Al1 As2 B3 N2 (space group Pmm2, no. 25), at 6 GPa by DFT-LDA (remark: doubtful: the gap is so narrow that the bands may be inverted) => electron effective mass 0.41 m_0
Hf4CN3 (space group Cmmm), +0.75% uniaxial strain along [010] by DFT (PBE) => N(E) within ~0.2 eV of E_F 0.236 states/eV per atom